Computed values

- Mn4Zr2Si5 (Ibam): PBE formation energy -0.6 eV/atom
- spinel MgGa2O4 (Fd-3m): PBE0@PBE computed smallest direct gap 5.788 eV
- Cd2SnSe2Te (P3m1), under 1.5 GPa: PBE volume 26 Å³/atom
- In6Se5S, nanosheet, biaxial in-plane strain ε = +2%: r²SCAN (remark: doubtful) hole mass (harmonic mean over directions) 7.053 m_e
- ZrSe2, sheet: r²SCAN ionization energy 5.8 eV
- WNbCo6 (P4/mmm): PET-OMat-S (machine-learned potential) volume 12 Å³/atom
- Cd7ZnS8 (P3m1), (11-20) in-plane biaxial strain of +1.6%: mBJ computed band gap 2.6 eV
- Na2TeO3 (Pma2), +1.5% uniaxial strain along [100]: r²SCAN computed band gap 2.9 eV
- C15 HfZn2 (Fd-3m): r²SCAN bulk modulus 123 GPa
- AuLi2Cl3 (Cmcm): SevenNet-0 (machine-learned potential) lowest optical phonon at the zone centre (negative if imaginary) -97.05 cm⁻¹
- Ir4Ni2Ge3 (Amm2): PBE density of states within about 0.2 eV of the Fermi level 0.827 states/eV per atom
- antiperovskite Sc3AlN: PBE formation energy -1.1 eV/atom
- titanium monoselenide (P63/mmc): rev-vdW-DF2 computed band gap 0.0 eV
- alpha-TiNBr (Pmmn), -0.75% biaxial strain in the (001) plane: LDA (remark: without LO-TO splitting) highest zone-center phonon frequency 692 cm-1
- manganese disulfide (Pa-3): r²SCAN net magnetic moment 0.3 μB/atom
- Al4AsP3 (P-43m): r²SCAN hole mass (harmonic mean over directions) 0.336 m_e, shear modulus (Hill average) 50.33 GPa, Young's modulus (Hill average) 126.7 GPa, elastic constant C11 132.9 GPa, elastic constant C12 64.53 GPa